Calculated properties

When tetragonal BaO₂ (uniaxial [100] strain of +2%, laterally clamped) is calculated with GLLB-SC, the CBM effective mass is 0.57 m0.

When ordered Si₀.₅Ge₀.₅ in P-6m2 (+1.6% equibiaxial strain in (10-10)) is calculated with GFN1-xTB (tight binding), the lowest zone-centre optic mode frequency (negative when imaginary) is 49.00 cm-1.

We ran vdW-DF-cx on HfN in P6₃/mmc and found that its DOS at EF is 0.275 states/eV per atom.

We ran GGA-PBEsol on B2 TiRu in Pm-3m (uniaxial [001] strain of +3%, laterally clamped) (remark: without LO-TO splitting) and found that its ω_max(Γ) is 214 cm-1.

When ordered Cd₀.₅Zn₀.₅MnSe₂ in Pm (-1.5% equibiaxial strain in (100)) is calculated with GGA-PBE, the unit-cell parameter a is 7.248 Å, the lattice parameter b is 4.115 Å, the unit-cell edge length c is 7.135 Å, the crystallographic density Dx is 4.976 g/cm^3, the average nearest-neighbor distance ⟨dNN⟩ is 2.507 Å and the distance from selenium to the closest atom in its first coordination shell is 2.470 Å.

We ran GGA-PBEsol on TiOF in R-3m (-1% equibiaxial strain in (0001)) and found that its net magnetization is 0.3 μB per atom.

We ran GGA-PBE on ordered ZnS₀.₂₅Se₀.₃₇₅Te₀.₃₇₅ in Pm and found that its calculated minimum vertical band gap is 0.485 eV.

When PbMn3SnO9 in Cc is calculated with PBE+U, the largest local magnetic moment (spin contribution) is 3.830 Bohr magnetons.

We ran GGA-PBEsol on Ba2Si3Ge in Imm2 (+1.5% uniaxial strain along [010]) and found that its calculated bandgap energy is 0.0 eV.

We ran GGA-PBEsol on CsLaCl₄ in R-3m (remark: doubtful) and found that its hole conductivity effective mass (directional harmonic mean) is 2.641 m0.

We ran rigid-ion Morse (force field) on Mg3Zn5O8 in Pm (+2% uniaxial strain along [001]) and found that its mean atomic volume is 12 Å^3/atom.

We ran GGA-PBEsol on SrRu₂As₂ in I4/mmm (-1% uniaxial strain parallel to [100]) and found that its lowest zone-centre optic mode frequency (negative when imaginary) is 102.1 cm-1.